Simulation summary

r2SCAN with HSE06 band edges gives antisite S on the In sublattice in spinel ZnIn2S4 (at the defect's most favorable μ limit) a formation energy with the Fermi level at midgap of 2.28 eV.
r2SCAN with HSE06 band edges predicts that antisite Cd on the Mg sublattice in MgCd2S3 (Imm2, no. 44) (at the defect's most favorable μ limit) has a formation energy with the Fermi level at midgap of 0.00 eV.